According to r2SCAN, the (112) surface of NbMo4Si3 [I4/mcm] has a surface formation energy of 2.3 J/m^2. At the r²SCAN+rVV10 level, tetragonal Bi4Au2Sr [P42/mnm, No. 136] shows a formation energy per atom of -0.3 eV/atom. According to HSE06, trigonal ScNi8Tl7Na8F48 [P312, No. 149] has a volume of 14 Å³/atom. At the r2SCAN level, rhombohedral Cu6Pt5 [R-3m, No. 166] shows a net magnetization of 0.0 Bohr magnetons per atom. At the HSE06 level, rhombohedral MgB9N [R-3m, No. 166] shows a computed band gap E_g of 2.4 eV. According to r²SCAN+U, orthorhombic CuSr2F6 [Cmce, No. 64] (remark: the magnetic order is undecided) has a net magnetization of 0.1 Bohr magnetons per atom. According to r2SCAN, a neutral Ca vacancy in Ca2Pd2Ge [Fdd2] has a net magnetic moment of the vacancy supercell relative to the pristine supercell of 0.00 Bohr magnetons. According to PBEsol, a (120)-oriented surface of orthorhombic Pd2B [Pnnm, No. 58] has a surface formation energy of 1.7 J/m^2. At the r²SCANh level, triclinic Bi8Y7Sr16GeO48 [P1, No. 1] (remark: the magnetic order is undecided) shows a net magnetization of 0.0 Bohr magnetons per atom. According to r2SCAN, trigonal Al4Ni2Li3 [P-3m1, No. 164] has a bulk modulus B of 91 GPa. At the r2SCAN level, orthorhombic Au2Mg5 [Ibam, No. 72] shows a volume of 19 Å³/atom. At the r2SCAN level, rhombohedral BiSr2SbO6 [R-3, No. 148] shows a volume of 15 Å³/atom. According to PBEsol, rocksaline MoMgN2 has a net magnetization of 0.0 Bohr magnetons per atom. According to r2SCAN, hexagonal OsFe3Sc2 [P63/mmc, No. 194] has a volume of 15 Å³/atom. At the r²SCAN+U level, CeMnTeO6 [P-31c] shows a volumetric mass density of 5.90 g cm⁻³ and an energy above the convex hull of competing phases of 34 meV/atom. According to r²SCAN+rVV10, monoclinic TmCsBr4 [C2/c, No. 15] (remark: 4f moments left out) has a net magnetization of 0.0 Bohr magnetons per atom.